Calculated properties

## tetragonal palladium gold antimonide (Pd<sub>12</sub>Au<sub>3</sub>Sb) [P4/mmm, no. 123], neutral H interstitial, calculated in a cell of 32 atoms
DFT-PBEsol results
DOS near E<sub>F</sub> (about ±0.4 eV): 1.027 states/eV per atom

## tetragonal intermetallic SrIn<sub>6</sub>Ga<sub>2</sub> [P4/mmm, no. 123], neutral H interstitial, calculated in a cell of 36 atoms
DFT-PBEsol results
DOS near E<sub>F</sub> (about ±0.4 eV): 0.418 states/eV per atom

## Sc6InGa [P4/mmm], Nb substituting for Sc (next to 4 In and 8 Sc), 1 in 24
optB88-vdW results
DOS near E<sub>F</sub> (about ±0.4 eV): 1.331 states/eV per atom

## trigonal intermetallic Ni<sub>6</sub>Au<sub>2</sub>Cu<sub>2</sub>In<sub>5</sub> [P3m1, no. 156], Pt replacing Ni (site 2 of 6), site fraction 1/18
DFT-r2SCAN results
DOS near E<sub>F</sub> (about ±0.4 eV): 0.544 states/eV per atom

## rhombohedral Y<sub>8</sub>Bi<sub>3</sub>SbTe<sub>4</sub> [R-3m, no. 166], Se replacing Te (site 1 of 2), site fraction 1/8
DFT (LDA) results
DOS near E<sub>F</sub> (about ±0.4 eV): 0.423 states/eV per atom

## Ag3In4Sn [P3m1], neutral Sn-on-Ag antisite (site 1 of 3), 32-atom cell
BLYP results
DOS near E<sub>F</sub> (about ±0.4 eV): 0.399 states/eV per atom

## ScHCl [R-3m]
vdW-DF3-opt2 results
DOS near E<sub>F</sub> (about ±0.4 eV): 0.255 states/eV per atom

## orthorhombic strontium cobalt oxide (SrCo<sub>2</sub>O<sub>3</sub>) [Cmmm, no. 65]
BEEF-vdW results
DOS near E<sub>F</sub> (about ±0.4 eV): 0.843 states/eV per atom
near-E<sub>F</sub> spin polarization: -70.12 %
maximum local spin moment: 1.421 μ_B

## Pt2CuAl3 [P-4m2], Ga substituting for Al (next to 4 Pt), 1 in 12
HISS results
DOS near E<sub>F</sub> (about ±0.4 eV): 0.303 states/eV per atom

## purple plague (AuAl<sub>2</sub>)
WC results
DOS near E<sub>F</sub> (about ±0.4 eV): 0.296 states/eV per atom

## Fe2Ir9Ni [P4/mmm], Pd substituting for Ni, 1 in 4
DFT-PBEsol results
remark: doubtful
DOS near E<sub>F</sub> (about ±0.4 eV): 1.171 states/eV per atom
near-E<sub>F</sub> spin polarization: 8.05 %
maximum local spin moment: 2.188 μ_B

## ScHf4N5 [R-3m], neutral N vacancy (site 3 of 3), 30-atom cell
DFT-PBEsol results
DOS near E<sub>F</sub> (about ±0.4 eV): 0.286 states/eV per atom